Computed values

DFT (PBE) predicts that lithium metagermanate (Li2GeO3) in Aem2 has a ρ_calc of 3.25 g/cc, an energy above the convex hull of competing phases of 21 meV per atom and a cohesive energy Ec of 4.67 eV/atom. In the lab, Li2GeO3 (Cmc21) shows a density of 3.5 g/cm³ (single crystal, 293 K, ultrasonic velocity).